First-principles data

We ran r2SCAN on Nb2Mn in #139 and found that its near-Fermi-level density of states (DOS, window half-width ≈ 0.2 eV) is 0.479 states/eV per atom and its Fermi velocity averaged over the Fermi surface is 6.005 10⁵ m/s. When Bi2OS2 in P4/nmm is calculated with rVV10, the V/N is 23 Å3/atom. We ran r2SCAN on Au2Pt7 in #162 and found that its ΔH_f is 0.0 eV per atom. When carbon diselenide (CSe2) in #136 is calculated with HSEsol, the calculated lowest direct bandgap is 2.931 eV.